crystal, space group, case, functional, remark, result
TlCdSbBr6, P312, "(11-20) surface, 14.3 Å film", DFT (PBEsol), -, VBM depth below vacuum 6.48 eV
Cr2AsPS8, Cm, -, optB88-vdW, doubtful: it includes the strain energy of another functional's geometry, ΔEf -0.53 eV per atom